DFT results

Task: estimate the r2SCAN result for a (101̄0)-oriented surface of Ti₂NSb in P6₃/mmc (13.9 Å thick layer).
Answer: mean distance to the nearest neighbour 2.256 Å, distance between the film's outermost nuclei 13.50 Å and shortest distance between two atoms 1.967 Å

Q: What does PBEsol give for a (100)-oriented surface of Y₄Sc₃ in I4/mmm (8.5 Å thick layer)?
A: The mean distance to the nearest neighbour is 3.184 Å, the distance between the film's outermost nuclei is 6.799 Å and the shortest distance between two atoms is 3.009 Å.

Q: What does PBEsol give for a (110)-oriented surface of NaCl-type PuBi (13.4 Å thick layer) (remark: not the ground state)?
A: The mean distance to the nearest neighbour is 3.135 Å, the distance between the film's outermost nuclei is 11.45 Å and the shortest distance between two atoms is 3.092 Å.

Task: estimate the PBEsol result for a (112̄0) slab of KPtF₆ (thickness ≈ 7 Å, N substituted for the outermost F).
Answer: mean distance to the nearest neighbour 1.977 Å, height between the outermost atoms 6.905 Å and distance from a replaced site to the nearest atom of the rest of the film 1.763 Å